a-In-Si-Zn-O (In:Si:Zn = 3:1:2) containing an H_i defect, 6-site average, hydroxyl O surrounded by 2 In and 1 Zn by HSE (remark: a learned potential made the glass; not checked against measurements) => E_m,min for one proton hop to another O, q = +1 0.72 eV
vacant S site near the amorphous Al₂O₃/monolayer MoS₂ interface, 1.5 Å into the monolayer MoS2 from interface 2, total charge +1, reaction: H in the S vacancy → the vacancy + H on a nearby anion by HSE06+D3(BJ) (remark: one path at one site in one model; not checked against measurements) => barrier for the forward reaction 1.64 eV, reverse energy barrier 3.01 eV, ΔE_rxn -1.37 eV
germanium-I, substitutional Fe, at the measured lattice, charge -2, spin 2, about D2d symmetry, nucleus: Ge with 1 Fe at 2.40 Å and 3 Ge at 2.44 to 2.45 Å, 2.4 Å from the atom with the most spin, mean of 4 alike by HSE (remark: the isotropic part lacks core polarization) => ⁷³Ge principal hyperfine coupling constant of smallest magnitude -1.20 MHz, intermediate-magnitude principal value of the ⁷³Ge hyperfine tensor -1.64 MHz, principal ⁷³Ge HFCC of greatest magnitude -1.76 MHz
a-GaZnO (Ga:Zn = 1:1), Zn atom (bonded to 4 O; 3.89 Å from the defect) at an O vacancy with one H 2.2 Å away (charge -1; as H on metal; the missing O was bonded to 2 Ga and 2 Zn; the metals nearest to the vacant site are Ga at 1.4 Å, Ga at 1.6 Å, Zn at 2.1 Å, Zn at 2.6 Å and Zn at 2.7 Å) by r²SCAN (remark: such values missed their lab check; a learned potential made the glass; metals trap two of the electrons) => nuclear quadrupole coupling constant C_Q of ⁶⁷Zn 34.7 MHz, quadrupole asymmetry parameter η 0.59